gaseous Zn(dmp)2⁺, doublet, cation of: bis(3-dimethylaminopropyl)zinc by ωB97X-D3(BJ) -> largest angle subtended at Zn by C and N 145 °, N–Zn–N interatomic angle 117 °
reaction Ru(CH2CHCHCH2)(PhEt)* → Ru(CH2CHCHCH)(PhEt)* + H* on Ru(10-11), PhEt: ethylbenzene by harmonic transition-state theory on optB88-vdW//rev-vdW-DF2 (remark: the same calculation in rev-vdW-DF2 missed its lab check on barriers) -> common logarithm of the rate constant of the back reaction in s⁻¹ per site, at 300 °C and unit coverages 9.6
gaseous AsCl, name: arsenic monochloride by binary-encounter-Bethe (BEB) theory on G0W0 levels//ωB97X-D3(BJ) (remark: not checked against measurements) -> electron energy at the ionization cross section maximum 60 eV
metathesis reaction HfH3(CH3O) + BH3 → HfH4 + BH2OCH3 in the gas phase by PW6B95-D3(BJ)//ωB97X-D3(BJ) (remark: not checked against measurements) -> enthalpy of reaction at 298 K 65.9 kJ mol⁻¹
hexagonal La2O3, nitrogen incorporated on the oxygen sublattice (N(O)), M_tot = 0 μ_B at q = +7, M_tot = 1 μ_B at q = +6, metastable state at q = +7 by r2SCAN meta-GGA (remark: it has rearranged away from the named sites; one charge is never the lowest (negative U); an unsure charge correction; one charge would lose its carrier to a band) -> ΔQ in the one-dimensional configuration coordinate diagram (+7/+6) 3.00 amu^½ Å, ΔR_max between charge states +7 and +6 0.20 Å
2×1-reconstructed (100) face of silicon with one hydrogen atom chemisorbed on every dimer atom, band of the antisymmetric Si-O stretch of O bonded to C and Si (mixed with the O-C stretch of CH3 bonded to O; one mode per cell) at the reacting site after the step Si-H* + Si(nPr)(OMe)3 → Si-Si(nPr)(OMe)2* + MeOH, cell area 1.2 nm² by DFT (PBEsol) (remark: the product may have lower forms) -> average bond length for the stretching mode 1.658 Å
(110) surface of AlAs, otherwise clean, reaction H* + H* → H2(g) (recombinative desorption) at two top atoms that face each other across a trough (Al-H and As-H), 1.36 nm² supercell by r²SCAN+rVV10 (remark: this method missed its lab check on barriers) -> activation energy Ea 0.58 eV, transition-state energy relative to the adsorbed products 0.86 eV
hydroxylated rutile SnO2(110), with 4.7 terminal OH and 4.7 bridging OH per nm², reaction O-H* + Sn(iPr)(NMe2)3 → O-Sn(iPr)(NMe2)2* + HNMe2 (first ligand exchange), 1.29 nm² cell by HSE06-D3(BJ)//r²SCAN+rVV10 (remark: r2SCAN+rVV10 missed its lab check on barriers; a barrierless path may exist; a lower path may exist; sensitive to the slab's thickness) -> Ea from the adsorbed state 0.08 eV, transition-state energy relative to the separated reactants -1.12 eV
polar tetragonal (P4mm) PbZr0.5Ti0.5O3(001) slab between the (001) faces of two short-circuited iridium electrodes, 16 cation planes thick, ending in (Zr,Ti)O2 below and PbO above, ordered alloy, fcc Ir strained to fit the film, abrupt single-domain model by LDA on r²SCAN+rVV10 geometries (remark: not checked against measurements) -> energy difference between polarization states (up minus down) -0.57 J m-2
a 2-atom W cluster on bare monoclinic WO3(001), lowest form found, unreacted with the surface by rev-vdW-DF2 (remark: the same calculation in r2SCAN+rVV10 missed its lab check; an atom lies within the surface; rests on an intact structure that is metastable against reacting with the surface) -> E_form per atom (vs. bulk metal) 2.21 eV, binding energy per atom relative to free atoms (positive = bound) 6.52 eV
Y/W co-doped tetragonal HfO2 (P42/nmc) with 12.5% Y and 6.25% W on the cation sites, no applied stress, one SQS realization with cell contents Hf26Y4W2O64 by HSE06 hybrid DFT (remark: not checked against measurements; the tetragonal cell is distorted, and is tetragonal only on average) -> shortest edge length of the pseudo-cubic unit cell 5.087 Å, intermediate-length cell edge in the pseudocubic setting 5.121 Å, longest pseudocubic lattice constant 5.211 Å
the gas-phase reaction IrBr3 + NH3 → IrBr2(NH2) + HBr by CCSD(T)//PBE0-D3(BJ) (remark: not checked against measurements; a ground state's spin is unsure; the program warned about an electronic state; the products need a change of spin; the barrier from the reactants' complex may be much higher) -> enthalpy of activation at 298 K (one step, relative to separated reactants) 26.9 kJ mol⁻¹
tetragonal GaAlSb2 in P-4m2, no. 115, chromium incorporated on the gallium sublattice (Cr(Ga)), ordered alloy, chemical potentials referenced to the elemental phases by r²SCAN+rVV10 with HSE06 band edges (remark: not checked against measurements) -> formation energy (EF = Eg/2) 1.70 eV, preferred defect charge q with the electron chemical potential at mid-gap 0.00 e
silver at the Σ7 (321)[-111] symmetric tilt grain boundary in fcc iridium, solute coverage of one atom per 0.83 nm² by RPBE (remark: only its sign in r2SCAN was checked against measurements) -> change in ideal work of separation per segregant atom, Rice-Wang thermodynamic model, segregant at its most favourable site on either fracture surface (negative if embrittling) -1.90 eV
the reaction Al(N(CH3)2)Cl* → AlCl* + N(CH3)2* on Al-terminated D023-ZrAl3(110) by harmonic transition-state theory on r²SCAN+rVV10//rev-vdW-DF2 (remark: the same calculation in rev-vdW-DF2 missed its lab check on barriers) -> log10 of the forward rate constant in s⁻¹ at 200 °C 3.4, log10 of the forward rate constant in s⁻¹ at 300 °C 5.1, log10 of the forward rate constant in s⁻¹ at 400 °C 6.4, common logarithm of the rate constant of the back reaction in s⁻¹ per site, at 300 °C and unit coverages 5.7
rutile TiO2 in P42/mnm, Y on Ti's site, charge 0, spin 1/2, about C1 symmetry, nucleus: O with 3 Ti at 1.94 to 2.00 Å, 2.76 Å from the atom with the most spin by HSE06 hybrid DFT -> ¹⁷O A-tensor eigenvalue of smallest magnitude -1.20 MHz, oxygen-17 hyperfine interaction tensor eigenvalue with the middle absolute value -1.42 MHz, largest-magnitude principal value of the ¹⁷O hyperfine tensor -12.7 MHz, core-polarization contribution to the ¹⁷O isotropic hyperfine coupling constant 3.00 MHz
hydroxylated monoclinic HfO2(001) surface (7.6 bridging OH/nm²), N atom (bonded to 2 C and Hf, and to Hf of the surface; one of 2 alike) of intact adsorbed Hf(NMe2)4, adsorbate coverage of 0.95 per nm² by HSE06 ΔSCF on r²SCAN+rVV10 geometries (remark: not checked against measurements; at best metastable, as a reacted form is lower) -> N 1s CLS vs. the N site with one Hf and 2 C as bonded neighbours in gas-phase TDMAHf -0.27 eV
H interstitial in amorphous In-W-Zn-O (In:W:Zn = 3:1:2), model 6 (155 atoms/cell) by HISS (remark: a learned potential made the glass; not checked against measurements) -> Ec − E(+1/-1) between the ground-state sites of the two charge states (q = -1: hydride only) 0.12 eV, energy separation EC − ET for the +1/-1 transition between the lowest-energy sites of the two charge states 0.58 eV
amorphous gallium zinc oxide with an atomic Ga:Zn ratio of 2:1, Ga atom (bonded to 4 O; 3.37 Å from the defect) at interstitial H (charge -1; as a hydroxyl; nearest metals Ga at 2.4 Å, Zn at 2.5 Å, Zn at 2.7 Å, Ga at 3.2 Å and Ga at 3.2 Å) by HSE06 on r²SCAN geometries (remark: such values missed their lab check; a learned potential made the glass; metals trap two of the electrons) -> ⁷¹Ga quadrupolar coupling constant C_Q 10.1 MHz
Si_W in a-Ru46W28N26, avg. over sites by r2SCAN meta-GGA (remark: not checked against measurements; a learned potential made the glass; other atoms move most in some hops; some hops end in hardly any well; only 2 sites gave a value; sites were chosen for an easy hop of the host's atom) -> migration energy for exchange with a neighbouring W vacancy 0.63 eV
the reactant complex of the gas-phase abstraction Ru(MeCp)2 + Cl → Ru(cyclo[C(CH2)CHCHCHCH])(MeCp) + HCl, doublet by ωB97X-D3(BJ) -> molar entropy at 298 K and 1 bar referenced to the isolated reactants -111.4 J/(mol K), Ru–Cl bond length (additional bond between the reactants) 2.80 Å, Mayer bond order of the additional Ru–Cl bond between the two reactants 0.49, net charge of the first reactant fragment from Hirshfeld population analysis 0.41 e, integrated spin density on the atoms of reactant 1 0.72
zircon-type HfSiO4, aluminum–nitrogen defect pair (Al(Si)–N(O)), charge +1, spin 1/2, about C1 symmetry, nucleus: Si with 4 O at 1.60 to 1.75 Å, 2.55 Å from the atom with the most spin by PBEsol on HSE06 geometries (remark: this charge is never the stable one; the isotropic part lacks core polarization) -> isotropic hyperfine constant a(²⁹Si) -25.5 MHz, anisotropic ²⁹Si hyperfine constant b (A∥ = a + 2b) -3.30 MHz
AlN, nitrogen–nitrogen defect pair (N(i)–N(i)), charge -1, C1 symmetry, atom: the other of the defect's two N, with 2 N and 2 Al as neighbours by r2SCAN meta-GGA (remark: the defect has a further local mode, which wasn't calculated) -> largest eigenvalue of the on-site force-constant matrix (all other atoms held fixed) 51.8 eV/Å², on-site IFC (intermediate axis, other atoms fixed) 38.8 eV/Å², self-force constant along the softest principal axis with the rest of the lattice frozen 10.3 eV/Å²
amorphous phase of In-Ga-Zn-O with 1:2:1 cation stoichiometry, O atom (neighbours Ga at 1.84 Å (which has 4 O), Zn at 1.88 Å (4 O), Zn at 1.94 Å (3 O); 2.67 Å from the defect) at an O vacancy holding one H (charge -1; as H on metal; the missing O was bonded to 2 In and 1 Ga; nearest metals Zn at 1.6 Å, Ga at 1.7 Å, In at 2.3 Å, In at 2.5 Å and In at 3.7 Å) by LAK on r²SCAN geometries (remark: such values missed their lab check; a learned potential made the glass; metals trap two of the electrons, and in HSE06 such forms are almost never as stable as charge +1) -> C_Q(¹⁷O) -4.83 MHz, ηQ 0.81
amorphous SiO2 with a surface OH density of 4.1 nm⁻², C atom (in C6H16NSi; bonded to H, N and 2 C; one of 2 alike) of reacted SiH3(NiPr2) (split into C6H16NSi (on O) and H (on Si)), adsorbate coverage of 0.69 per nm² by HSE06 ΔSCF on r²SCAN+rVV10 geometries (remark: not checked against measurements; one small patch, and a learned potential made the glass; the surface is metastable, as it has a lower form; other products may be lower) -> core-level C 1s binding-energy shift (relative to C bonded to H, N and 2 C in gaseous SiH3(NiPr2)) 0.20 eV
MgZnO2 in Pmc21, Ga on Mg's site, an ordered alloy by r²SCAN with HSE06 band edges + a hydrogenic model with r²SCAN's band mass (remark: the host's gap may be too narrow; this method missed its lab check) -> (+1/0) defect level above the top of the valence band 3.78 eV, (+1/0) defect level below the bottom of the conduction band 0.08 eV
sphalerite-type ZnS(110) with one H2S for each top-layer Zn, one third of them dissociated into SH and H, F atom (in F5W; bonded to W; F-W 1.88 Å) of the adsorbed product of the step S-H* + WF6 → S-WF5* + HF, adsorbate coverage of 0.82 per nm² by PBEsol ΔSCF on r²SCAN+rVV10 geometries (remark: not checked against measurements; the surface is metastable, as it has a lower form; the product may have lower forms; less sure, as electrons probably drifted into a level that the hole pulls down) -> F 1s core-electron binding energy shift (ΔCEBE) relative to F bound to W in an isolated WF6 molecule -4.18 eV
InSb (F-43m) with Si on 1.56% of the Sb sites (2.3×10²⁰ cm⁻³), periodic array of neutral dopants, at the undoped r2SCAN+rVV10 lattice, no spin-orbit coupling by TASK on r²SCAN geometries (remark: the same calculation in HSE06 missed its lab check) -> optical band gap widening of the undoped host with the same number of holes in the rigid-band model 0.271 eV, Drude effective mass for an equal density of holes in the rigid bands of the undoped host 0.352 mₑ, unscreened plasma energy of the undoped host in the rigid-band approximation at the same hole concentration 0.939 eV
monoclinic ZrO2, titanium–yttrium defect pair (Ti(Zr)–Y(Zr)), q = -1 by r2SCAN meta-GGA -> net Bader charge of one zirconium atom located 3.1 Å from the centre of the defect 2.66 e, O Bader charge averaged over 2 atoms located 3.2 Å from the center of the defect -1.33 e, net Bader charge of one oxygen atom located 3.6 Å from the centre of the defect -1.33 e, net Bader charge of one oxygen atom located 3.8 Å from the centre of the defect -1.37 e, net Bader charge of one oxygen atom located 4.1 Å from the centre of the defect -1.34 e, net Bader charge of one oxygen atom located 4.2 Å from the centre of the defect -1.37 e
amorphous Ga-Zn oxide (Ga:Zn = 1:1), Ga atom (bonded to 5 O; to 4 O without the defect; 2.67 Å from the defect) at interstitial H (charge +1; as a hydroxyl; nearest metals Ga at 2.4 Å, Zn at 2.4 Å, Ga at 2.7 Å, Ga at 2.7 Å and Zn at 2.9 Å) by HSE06 on r²SCAN geometries (remark: such values missed their lab check; a learned potential made the glass; includes a lasting rearrangement of the glass) -> ⁷¹Ga quadrupolar coupling constant C_Q 20.7 MHz
H2O2 adsorbed on the clean GaN(10-10) surface, coverage 1.01 × 10¹⁴ cm⁻², molecular state by r²SCAN+rVV10 (remark: at best metastable, as a reacted form is lower in r2SCAN+rVV10) -> distortion energy of the surface on adsorption 0.11 eV, adsorbate deformation energy 0.21 eV, ΔE_int of the deformed adsorbate and slab -1.76 eV, nonlocal vdW term of the adsorption energy -0.17 eV, ΔE_ZPE on adsorption 0.04 eV, highest harmonic wavenumber of the adsorbate 3729 cm^-1
Pd2Si in P-62m, Fe2P-type structure, in tension along [0001], other stresses relaxed by r2SCAN meta-GGA (remark: not checked against measurements; approximate; only a few wavevectors were tested) -> σ_true at first loss of stability (by phonon softening) 10.1 GPa, tensile engineering strain at first instability 12.1 %